Calculated properties

PET-OMAD-S (machine-learned potential) run on Y4SnN2S [P-6m2], V_N^0, relative to the pure elements, supercell of 32 atoms finished: formation energy = 4.5 eV
HSE06 run on Y4AuGaO [P2_1/m], Ga_Y^0 (next to 1 O), relative to the pure elements, supercell of 28 atoms (remark: doubtful: it includes the strain energy of another functional's geometry) finished: formation energy = 1.5 eV
WC run on Cd5ZnSTe5 [P3m1], neutral S-on-Te antisite (site 2 of 5), 36-atom cell, from the pure elements (remark: doubtful: it includes the strain energy of another functional's geometry) finished: formation energy = 0.0 eV
AM05 run on CsScS2 [R3m], V_S^0 (site 2 of 2), relative to the pure elements, supercell of 28 atoms (remark: doubtful: it includes the strain energy of another functional's geometry) finished: formation energy = 3.9 eV
LDA run on Ba2As [Fm-3m], V_As^0, As-rich limit, 24-atom supercell finished: formation energy = 3.6 eV
PET-OMAD-S (machine-learned potential) run on Mo5Se8Te2, V_Te^0 (site 2 of 2) in a sheet, relative to the pure elements, supercell of 30 atoms finished: formation energy = 2.2 eV
BEEF-vdW run on RhPdO2 [R-3m], neutral Rh-on-Pd antisite, 28-atom cell, from the pure elements (remark: doubtful: it includes the strain energy of another functional's geometry) finished: formation energy = 0.4 eV
r2SCAN+SOC run on Ca2Zn4AlGe3 [P-4m2], Ge_Al^0, relative to the pure elements, supercell of 40 atoms (remark: doubtful: it includes the strain energy of another functional's geometry) finished: formation energy = 0.2 eV
PBEsol run on MnNiSe2O8 [P-3m1], Mn_Se^0, relative to the pure elements, supercell of 36 atoms (remark: not the ground state) finished: formation energy = -2.7 eV
PBEsol run on NiAu3As8 [R-3], V_Au^0, relative to the pure elements, supercell of 24 atoms finished: formation energy = 1.5 eV
PET-MAD-S 1.6 (machine-learned potential) run on NbWMo2Si8 [I4/mmm], V_Si^0 (next to 4 Mo, 5 Si and 1 W), relative to the pure elements, supercell of 24 atoms finished: formation energy = 2.5 eV
r²SCAN run on Mg3Cd3Zn2O8 [C2/m], V_O^0 (site 3 of 4), relative to the pure elements, supercell of 32 atoms finished: formation energy = 4.2 eV
r²SCAN run on Sr2Pt4NiGa3 [P-4m2], V_Ga^0 (5-fold site), relative to the pure elements, supercell of 30 atoms finished: formation energy = 1.7 eV
r²SCAN run on Pt2B [Fddd], neutral Pt interstitial, 24-atom cell, B-rich finished: formation energy = 3.2 eV
PET-OMat-S (machine-learned potential) run on Cd3Zn3Se5Te [Cm], V_Se^0 (site 5 of 5), relative to the pure elements, supercell of 36 atoms finished: formation energy = 2.4 eV
HSE06 run on V6MnRu [Amm2], neutral V-on-Ru antisite, 32-atom cell, from the pure elements (remark: doubtful: it includes the strain energy of another functional's geometry) finished: formation energy = 1.7 eV
optB88-vdW run on Ag2Te2Se [P-1], V_Te^0 (3-fold site), relative to the pure elements, supercell of 30 atoms (remark: doubtful: it includes the strain energy of another functional's geometry) finished: formation energy = 0.4 eV
r2SCAN+D3(BJ)-ATM run on LaRhSiN [P4/nmm], V_La^0, relative to the pure elements, supercell of 32 atoms finished: formation energy = 4.8 eV
MS2 run on HfGeO4 [C2/c], V_O^0, relative to the pure elements, supercell of 24 atoms (remark: doubtful: it includes the strain energy of another functional's geometry) finished: formation energy = 4.5 eV
r²SCAN run on Ta5Nb7 [Cmmm], V_Ta^0 (site 1 of 3), Nb-rich limit, 24-atom supercell finished: formation energy = 3.1 eV
MACE-MPA-0 (machine-learned potential) run on SrMg3Ag2 [P6/mmm], N_i^0, relative to the pure elements, supercell of 36 atoms finished: formation energy = -0.7 eV
LDA run on Zr6C3O2 [C2/m], neutral O vacancy, 33-atom cell, from the pure elements (remark: doubtful: it includes the strain energy of another functional's geometry) finished: formation energy = 6.1 eV
r2SCAN-L run on NiVO4 [C2/c], Vac_O^0 (3-fold site), relative to the pure elements, supercell of 36 atoms (remark: doubtful: it includes the strain energy of another functional's geometry) finished: formation energy = 1.0 eV
r²SCAN run on MnAu7In2Sb2 [I4/mmm], Sb_In^0, relative to the pure elements, supercell of 24 atoms (remark: not the ground state) finished: formation energy = 0.4 eV
WC run on La3In3Ga [P-1], V_La^0 (8-fold site), relative to the pure elements, supercell of 28 atoms (remark: doubtful: it includes the strain energy of another functional's geometry) finished: formation energy = 2.9 eV
PBEsol run on Mg2ZrRh [C2/m], V_Rh^0, relative to the pure elements, supercell of 32 atoms finished: formation energy = 2.4 eV
HSE06 run on Ba2Al7Ge [P-4m2], neutral Ge vacancy, 40-atom cell, from the pure elements (remark: doubtful: it includes the strain energy of another functional's geometry) finished: formation energy = 1.2 eV
PET-OMAD-S (machine-learned potential) run on TaNbWAl9 [Fmm2], W_Al^0 (next to 8 Al, 2 Nb and 2 Ta), relative to the pure elements, supercell of 36 atoms finished: formation energy = 1.5 eV
r²SCAN run on FeCr2O4 [Cmcm], V_Fe^0, relative to the pure elements, supercell of 42 atoms finished: formation energy = -0.5 eV
r2SCAN+rVV10 run on SnPt2SSe5 [P3m1], V_S^0, relative to the pure elements, supercell of 36 atoms finished: formation energy = 2.2 eV
PBEsol run on PdIn6 [P4/mmm], Pd_In^0 (site 3 of 3), Pd-rich limit, 28-atom supercell finished: formation energy = -0.6 eV
r²SCAN run on Ge6C [R3m], neutral C vacancy (site 1 of 2), 42-atom cell, C-rich finished: formation energy = -1.7 eV